{"formula": "Si(100)-(2×1) passivated with one H per dimer atom (two per dimer) at an adsorbed HF coverage of 3.4 per nm²", "case": "removal of one surface atom as SiF2(g), 1.18 nm² cell", "xc": "r²SCAN+rVV10", "remark": "not checked against measurements; a rebuilt layer, which a real surface needn't reach; an upper bound", "lowest-energy removal cost among the sites examined, any ligands taken off the surface [eV]": 2.23}
{"formula": "O adsorbed on clean Al(110), coverage 17.8 nm⁻²", "case": "removal of one surface atom as AlO(g), 0.90 nm² cell", "xc": "RPBE//r²SCAN+rVV10", "remark": "not checked against measurements; a rebuilt layer, which a real surface needn't reach; an upper bound", "lowest-energy removal cost among the sites examined, any ligands taken off the surface [eV]": 5.93}
{"formula": "Cl adsorbed on clean Cu(111), coverage 1.5 nm⁻²", "case": "removal of one surface atom as Cu(g), 0.66 nm² cell", "xc": "RPBE//r²SCAN+rVV10", "remark": "not checked against measurements; an upper bound", "lowest-energy removal cost among the sites examined, any ligands taken off the surface [eV]": 3.49}
{"formula": "Si0.5Ge0.5(100)-(2×1):Cl surface (one Cl on each dimer atom) with 3.3 O per nm² then adsorbed", "case": "removal of one surface atom as SiO(g), 1.23 nm² cell", "xc": "HSE06//r²SCAN+rVV10", "remark": "not checked against measurements; a rebuilt layer, which a real surface needn't reach; an upper bound; one random arrangement of the alloy", "lowest-energy removal cost among the sites examined, any ligands taken off the surface [eV]": 4.12}